formula; space group; theory; result
Sc2MgIn; Cmcm; r²SCAN; "plasma energy 2.24 eV; root-mean-square Fermi velocity 2.69 ×10⁵ m/s; resistivity–mean free path product (ρλ) 30.0 ×10⁻¹⁶ Ω m²; lowest Drude plasma frequency 2.17 eV; largest principal plasma frequency 2.35 eV; product of resistivity and electron mean free path along the most favourable axis 27.0 ×10⁻¹⁶ Ω m²"
Na4ScNp3N8; C2/m; r²SCAN; "plasma energy 0.52 eV; root-mean-square Fermi velocity 2.37 ×10⁵ m/s; resistivity–mean free path product (ρλ) 477 ×10⁻¹⁶ Ω m²; lowest Drude plasma frequency 0.06 eV; largest principal plasma frequency 0.88 eV; product of resistivity and electron mean free path along the most favourable axis 175 ×10⁻¹⁶ Ω m²"
Ca3Zn2Ge2; C2/m; r²SCAN; "plasma energy 3.41 eV; root-mean-square Fermi velocity 5.38 ×10⁵ m/s; resistivity–mean free path product (ρλ) 24.5 ×10⁻¹⁶ Ω m²; lowest Drude plasma frequency 1.89 eV; largest principal plasma frequency 4.31 eV; product of resistivity and electron mean free path along the most favourable axis 15.6 ×10⁻¹⁶ Ω m²"
FeCo2Ni9; P4/mmm; r²SCAN; "plasma energy 6.47 eV; root-mean-square Fermi velocity 4.60 ×10⁵ m/s; resistivity–mean free path product (ρλ) 7.57 ×10⁻¹⁶ Ω m²; lowest Drude plasma frequency 6.38 eV; largest principal plasma frequency 6.51 eV; product of resistivity and electron mean free path along the most favourable axis 7.16 ×10⁻¹⁶ Ω m²"
Mg5Ir2AgIn2; P4/mbm; r²SCAN; "plasma energy 4.21 eV; root-mean-square Fermi velocity 6.63 ×10⁵ m/s; resistivity–mean free path product (ρλ) 20.0 ×10⁻¹⁶ Ω m²; lowest Drude plasma frequency 3.01 eV; largest principal plasma frequency 5.91 eV; product of resistivity and electron mean free path along the most favourable axis 10.7 ×10⁻¹⁶ Ω m²"
Ba7CuAu4; Cm; r²SCAN; "plasma energy 2.02 eV; root-mean-square Fermi velocity 3.08 ×10⁵ m/s; resistivity–mean free path product (ρλ) 39.5 ×10⁻¹⁶ Ω m²; lowest Drude plasma frequency 1.73 eV; largest principal plasma frequency 2.21 eV; product of resistivity and electron mean free path along the most favourable axis 32.8 ×10⁻¹⁶ Ω m²"
Sc4MgCu; P4/mmm; r²SCAN; "plasma energy 3.02 eV; root-mean-square Fermi velocity 3.25 ×10⁵ m/s; resistivity–mean free path product (ρλ) 18.9 ×10⁻¹⁶ Ω m²; lowest Drude plasma frequency 2.35 eV; largest principal plasma frequency 3.31 eV; product of resistivity and electron mean free path along the most favourable axis 16.4 ×10⁻¹⁶ Ω m²"
MnCoCuGa; F-43m; r²SCAN; "plasma energy 6.61 eV; root-mean-square Fermi velocity 7.36 ×10⁵ m/s; resistivity–mean free path product (ρλ) 9.81 ×10⁻¹⁶ Ω m²; spin polarisation of the current 76 %"
HfPdAu; P4/nmm; r²SCAN; "plasma energy 4.19 eV; root-mean-square Fermi velocity 6.12 ×10⁵ m/s; resistivity–mean free path product (ρλ) 17.7 ×10⁻¹⁶ Ω m²; lowest Drude plasma frequency 3.69 eV; largest principal plasma frequency 4.42 eV; product of resistivity and electron mean free path along the most favourable axis 15.7 ×10⁻¹⁶ Ω m²"
NiPd5Ga2; Pbam; r²SCAN; "plasma energy 3.45 eV; root-mean-square Fermi velocity 3.73 ×10⁵ m/s; resistivity–mean free path product (ρλ) 18.5 ×10⁻¹⁶ Ω m²; lowest Drude plasma frequency 3.28 eV; largest principal plasma frequency 3.70 eV; product of resistivity and electron mean free path along the most favourable axis 17.9 ×10⁻¹⁶ Ω m²"
Sc6Pd5Ge; P2/m; r²SCAN; "plasma energy 4.00 eV; root-mean-square Fermi velocity 4.39 ×10⁵ m/s; resistivity–mean free path product (ρλ) 14.7 ×10⁻¹⁶ Ω m²; lowest Drude plasma frequency 3.70 eV; largest principal plasma frequency 4.27 eV; product of resistivity and electron mean free path along the most favourable axis 13.1 ×10⁻¹⁶ Ω m²"
La3Sc2Sn3; P63/mcm; r²SCAN; "plasma energy 1.61 eV; root-mean-square Fermi velocity 2.32 ×10⁵ m/s; resistivity–mean free path product (ρλ) 49.3 ×10⁻¹⁶ Ω m²; lowest Drude plasma frequency 1.43 eV; largest principal plasma frequency 1.91 eV; product of resistivity and electron mean free path along the most favourable axis 38.3 ×10⁻¹⁶ Ω m²"
SrGa; P-1; r²SCAN; "plasma energy 2.41 eV; root-mean-square Fermi velocity 3.42 ×10⁵ m/s; resistivity–mean free path product (ρλ) 30.8 ×10⁻¹⁶ Ω m²; lowest Drude plasma frequency 2.09 eV; largest principal plasma frequency 2.67 eV; product of resistivity and electron mean free path along the most favourable axis 25.0 ×10⁻¹⁶ Ω m²"
La2PtSe; P63/mmc; r2SCAN+rVV10; "plasma energy 1.56 eV; root-mean-square Fermi velocity 3.28 ×10⁵ m/s; resistivity–mean free path product (ρλ) 68.7 ×10⁻¹⁶ Ω m²; lowest Drude plasma frequency 0.78 eV; largest principal plasma frequency 1.83 eV; product of resistivity and electron mean free path along the most favourable axis 50.3 ×10⁻¹⁶ Ω m²"
CrMn3Ir12; P4/mmm; r²SCAN; "plasma energy 4.97 eV; root-mean-square Fermi velocity 3.99 ×10⁵ m/s; resistivity–mean free path product (ρλ) 8.78 ×10⁻¹⁶ Ω m²; lowest Drude plasma frequency 3.81 eV; largest principal plasma frequency 5.45 eV; product of resistivity and electron mean free path along the most favourable axis 7.34 ×10⁻¹⁶ Ω m²"
Nb2WCo9; P4/mmm; r²SCAN; "plasma energy 3.57 eV; root-mean-square Fermi velocity 3.55 ×10⁵ m/s; resistivity–mean free path product (ρλ) 16.3 ×10⁻¹⁶ Ω m²; lowest Drude plasma frequency 3.20 eV; largest principal plasma frequency 3.74 eV; product of resistivity and electron mean free path along the most favourable axis 14.3 ×10⁻¹⁶ Ω m²"